Computed values

Q: What does HSE06 on r2SCAN geometries give for an O atom (bonded to 2 Ga and 1 Zn; 3.07 Å from the defect) at interstitial H (charge +1; as a hydroxyl; nearest metals Ga at 2.4 Å, Zn at 2.5 Å, Zn at 2.6 Å, In at 2.9 Å and Zn at 2.9 Å) in amorphous InGaZnO₄ cooled from the melt at 270 K/ps (remark: such values missed their lab check; a learned potential made the glass; includes a lasting rearrangement of the glass)?
A: The nuclear quadrupole coupling constant C_Q of ¹⁷O is 5.78 MHz.